First-principles data

At the harmonic transition-state theory on RPBE//rev-vdW-DF2 level, the reaction cyclo[CCHCH(O)CHCHCH]* → CHCCHCHCHCHO* on Ru(0001) shows a log10 of the forward rate constant in s⁻¹ (200 °C) of 5.4, a log10 of the forward rate constant in s⁻¹ (300 °C) of 6.9, a log10 of the forward rate constant in s⁻¹ (400 °C) of 7.9 and a log10 of the backward rate constant in s⁻¹ (300 °C) of -0.1.